Si0.5Ge0.5(100), with OH on each dimer's Si and H on its Ge, on alternate sides of the row, band of the O-H stretch of hydrogen-bonded OH bonded to Si (2 modes per cell) at the reacting site after the step O-H* + MoO2Cl2 → O-MoO2Cl* + HCl, 1.2 nm² cell / rev-vdW-DF2 (remark: one random arrangement of the alloy; the product may have lower forms) / mean length of the stretching bonds 0.980 Å
OH-terminated α-cristobalite SiO2(101) with 4.9 single Si-OH groups per nm², band of the O-H stretch of weakly hydrogen-bonded OH bonded to Si (the highest in wavenumber of 3 such; one mode per cell) at the reacting site after the step Hf-O-H* + HfCl4 → Hf-O-HfCl3* + HCl (earlier: HfCl4 binds at O-H and loses Cl as HCl, then H2O replaces the grafted group's Cl with OH, releasing HCl (three times)), simulation cell of 1.6 nm² / GGA-PBEsol (remark: the product may have lower forms) / mean length of the stretching bonds 0.979 Å
hydroxylated MgO(111), with 13.1 bridging OH per nm², band of the Hf-O stretch of O bonded to Hf and three Mg (mixed with the Mg-O stretch of O bonded to Hf and three Mg; one mode per cell) at the reacting site after the step O-H* + Hf(NMe2)4 → O-Hf(NMe2)3* + HNMe2, 0.9 nm² cell / r²SCAN+rVV10 (remark: the product may have lower forms) / mean length of the stretching bonds 1.995 Å / Cartesian force constant between the bond's two atoms (along the bond) 14.1 eV/Å² / share of the named motion in the band 42 %
hydroxylated m-HfO2(-111) surface (OH coverage: 2.3 nm⁻² terminal, 2.3 nm⁻² bridging), band of the O-H stretch of hydrogen-bonded OH bonded to two Hf (the 3rd highest in wavenumber of 3 such; one mode per cell) at the reacting site after the step O-H* + TaCl5 → O-TaCl4* + HCl, simulation cell of 1.3 nm² / rev-vdW-DF2 (remark: the product may have lower forms) / mean length of the stretching bonds 1.015 Å
clean Rh(111), band of the symmetric C-H stretch of CH3 bonded to Al and Rh (one mode per cell) at the reacting site before the step Cl* + AlMe2* → AlMe2Cl (earlier: AlMe2Cl monomer dissociates at its bond to Cl), simulation cell of 1.0 nm² / GGA-PBEsol / mean length of the stretching bonds 1.110 Å
4H-SiC(0001) surface with each topmost Si atom terminated by one OH group, band of the antisymmetric C-H stretch of CH3 bonded to N (the lower in wavenumber of 2 such; 7 modes per cell) at the reacting site after the step O-H* + Hf(NMe2)4 → O-Hf(NMe2)3* + HNMe2, simulation cell of 1.0 nm² / rev-vdW-DF2 (remark: an idealized termination; the product may have lower forms) / mean length of the stretching bonds 1.111 Å
amorphous Al2O3 with a surface OH density of 7.2 nm⁻², band of the O-H stretch of hydrogen-bonded OH bonded to two Al (the higher in wavenumber of 2 such; one mode per cell) at the reacting site before the step O-H* + HfCl4 → O-HfCl3* + HCl, simulation cell of 1.1 nm² / rev-vdW-DF2 (remark: one small patch, and a learned potential made the glass; other bonds also changed, which the equation doesn't show) / mean length of the stretching bonds 0.990 Å
amorphous InGaZnO4 with 6.9 OH per nm², band of the O-H stretch of OH bonded to two Zn (one mode per cell) at the reacting site after the step O-H* + O-SiH2(NHtBu)* → (O)2SiH2* + tBuNH2 (earlier: SiH2(NHtBu)2 binds at O-H and loses NHtBu as tBuNH2), 1.2 nm² cell / GGA-PBEsol (remark: one small patch, and a learned potential made the glass; the product may have lower forms) / mean length of the stretching bonds 0.975 Å